With PBEsol, we obtain for Cd2Zn3S2Se3 in #44 (+1.5% equibiaxial strain in (001)) an elastic strain energy of 2.060 meV per atom and an average in-plane normal stress (+ tensile, − compressive) of 0.938 GPa.
Calculations on 1T-HfSe2 in #164 (uniaxial strain ε = -1.5% along [11-20]) with PET-MAD-S 1.6+D3(BJ) (machine-learned potential) yield an elastic strain energy of 2.022 meV per atom and a uniaxial stress (+ tensile, − compressive) of -1.740 GPa.
With PET-OMAD-S (machine-learned potential), we obtain for coesite (SiO2) (-1.2% equibiaxial strain in (100)) an elastic strain energy of 2.043 meV per atom and an average in-plane normal stress (+ tensile, − compressive) of -2.340 GPa.
Calculations on Ti6SeO5 in #189 (+2% equibiaxial strain in (10-10)) with r²SCAN+rVV10 yield an elastic strain energy of 11.78 meV per atom and an average in-plane normal stress (+ tensile, − compressive) of 8.534 GPa.
With HSE06+D3(BJ), we obtain for V2MoTe6 in C2/m (-1.5% uniaxial strain along [010]) an elastic strain energy of 2.223 meV per atom and a uniaxial stress (+ tensile, − compressive) of -2.046 GPa.
With r2SCAN, we obtain for zinc-blende AlAs in F-43m (+4.5% shear strain between [001] and [110]) an elastic strain energy of 8.418 meV per atom and a shear stress component of 2.619 GPa.
Calculations on Ga4AlP4Sb in #44 (-1% equibiaxial strain in (001)) with GFN1-xTB (tight binding) yield an elastic strain energy of 1.493 meV per atom and an average in-plane normal stress (+ tensile, − compressive) of -1.038 GPa.
With HSE06, we obtain for SbTe5 in #10 (+3% equibiaxial strain in (001)) an elastic strain energy of 7.639 meV per atom and an average in-plane normal stress (+ tensile, − compressive) of 1.239 GPa.
With r2SCAN, we obtain for ST12 Ge (+3% equibiaxial strain in (001)) an elastic strain energy of 18.78 meV per atom and an average in-plane normal stress (+ tensile, − compressive) of 4.528 GPa.
With PET-OMAD-S (machine-learned potential), we obtain for L12 NbRu3 in #221 (uniaxial strain ε = +2% along [001]) an elastic strain energy of 3.606 meV per atom and a uniaxial stress (+ tensile, − compressive) of 4.018 GPa.
With OFR2, we obtain for Mg2Cd3S3Se2 in #160 (-3% equibiaxial strain in (0001)) an elastic strain energy of 14.31 meV per atom and an average in-plane normal stress (+ tensile, − compressive) of -2.948 GPa.
With PET-OMat-S (machine-learned potential), we obtain for GeSi2 in #141 (+0.8% equibiaxial strain in (001)) an elastic strain energy of 1.216 meV per atom and an average in-plane normal stress (+ tensile, − compressive) of 1.132 GPa.